First-principles data

| Compound | Symmetry | System | Method | Remark | Result |
|---|---|---|---|---|---|
| cubic Y2O3 | Ia-3 | Pd on Y's site, on the 8a site with 6 O neighbours at a mean 2.28 Å | HSE06 | - | d_min(Pd–O), q = -3 2.09 Å; Pd off-site displacement, q = -3 1.29 Å |
| bare Mo(110) | - | reaction Hf(NMe2)4 → C8H23HfN4* + H* (by C-H scission; Hf(NMe2)4 = tetrakis(dimethylamido)hafnium) at a full inhibitor layer of ethanol (bound by EtOH → C2H5O* + ½ H2; 5.9 per nm²), 1.54 nm² cell, gas at 10 Pa | transition-state theory on rev-vdW-DF2//r2SCAN+rVV10 | not checked against measurements; an unconfirmed saddle; assumes that the H is carried off; with estimated vibrations | log10 of net reaction events per site per second at 150 °C, disregarding competing reactions -19.7; log10 of net reaction events per site per second at 250 °C, disregarding competing reactions -17.1; log10 of net reaction events per site per second at 350 °C, disregarding competing reactions -15.3 |
| β-ZrF4(100) slab | - | reaction ZrBr2* + 2 F* → Zr vacancy + ZrF2Br2(g) at a top Zr atom (originally bonded to 6 F), A = 1.54 nm² per surface cell | HSE06-D3(BJ)//r2SCAN+rVV10 | not checked against measurements; a state may be metastable | ΔE_des of the etch product 2.97 eV |
| gas-phase reaction Al(EtCp)I2 → AlHI2 + cyclo[C(CHCH3)CHCHCHCH] | - | - | ωB97M(2)//PBE0-D3(BJ) | the same calculation in ωB97M-V missed its lab check on main-group barriers; the saddle lies below the separated products; a bond opens before this saddle, over an unknown barrier | Eyring activation enthalpy at 298 K (single step) 191.0 kJ mol⁻¹ |